First-principles data

We ran rev-vdW-DF2 on a single silver solute atom on a substitutional site 4.5 Å below the (0001) surface of titanium (remark: magnetic, but relaxed without spin) and found that its z(Ag) − z(top atoms of clean surface) is -4.48 Å, its off-center displacement of Ag is 0.05 Å, its Ag–Ti NN distance is 2.87 Å, its Bader net atomic charge Q(Ag) is -1.51 e and its maximum displacement of the host atoms is 0.08 Å.